First-principles data

When Ca3Mg7Cu4 (space group C2/m) is calculated with r2SCAN, the unscreened Drude plasma energy is 4.70 eV, the smallest principal value of unscreened ħω_p is 3.86 eV, the lowest plasmon energy is 10.77 eV, the plasmonic FOM (−Re ε/Im ε) at 633 nm is 2.4, the solar absorptivity of the opaque material is 18 % and the VLT (10 nm film) is 42 %.

We ran r2SCAN+rVV10 on AuAs3Te4 (space group I4/mmm) and found that its unscreened Drude plasma energy is 8.80 eV, its smallest principal value of unscreened ħω_p is 6.82 eV, its lowest plasmon energy is 18.13 eV, its plasmonic FOM (−Re ε/Im ε) at 633 nm is 2.2, its solar absorptivity of the opaque material is 10 % and its VLT (10 nm film) is 16 %.

We ran r2SCAN on Zr3SnC (space group Cmcm) and found that its unscreened Drude plasma energy is 3.75 eV, its smallest principal value of unscreened ħω_p is 2.52 eV, its lowest plasmon energy is 17.14 eV, its solar absorptivity of the opaque material is 50 %, its VLT (10 nm film) is 30 % and its width of the hyperbolic frequency range is 0.00 eV.

We ran r2SCAN on Ba3Zn2Al4 (space group C2/m) and found that its unscreened Drude plasma energy is 2.32 eV, its smallest principal value of unscreened ħω_p is 1.80 eV, its lowest plasmon energy is 10.14 eV, its solar absorptivity of the opaque material is 48 %, its VLT (10 nm film) is 28 % and its width of the hyperbolic frequency range is 0.00 eV.

We ran r2SCAN on Sr2CaSn5 (space group Cmcm) and found that its unscreened Drude plasma energy is 2.78 eV, its smallest principal value of unscreened ħω_p is 2.21 eV, its lowest plasmon energy is 12.23 eV, its solar absorptivity of the opaque material is 44 %, its VLT (10 nm film) is 18 % and its width of the hyperbolic frequency range is 0.00 eV.

We ran r2SCAN on La2RuRhP2O2 (space group P-4m2) and found that its unscreened Drude plasma energy is 2.78 eV, its smallest principal value of unscreened ħω_p is 0.30 eV, its lowest plasmon energy is 0.78 eV, its spectral width of the transmission window above the plasmon is 0.00 eV, its solar absorptivity of the opaque material is 63 % and its VLT (10 nm film) is 35 %.

When Hf2NiPdCu2Ga2 (space group P-4m2) is calculated with r2SCAN, the unscreened Drude plasma energy is 3.79 eV, the smallest principal value of unscreened ħω_p is 3.65 eV, the lowest plasmon energy is 14.28 eV, the solar absorptivity of the opaque material is 48 %, the VLT (10 nm film) is 30 % and the width of the hyperbolic frequency range is 0.00 eV.

When Pt2Te (space group P63/mmc) is calculated with r2SCAN, the unscreened Drude plasma energy is 6.24 eV, the smallest principal value of unscreened ħω_p is 5.66 eV, the lowest plasmon energy is 12.49 eV, the plasmonic FOM (−Re ε/Im ε) at 633 nm is 0.47, the solar absorptivity of the opaque material is 33 % and the VLT (10 nm film) is 22 %.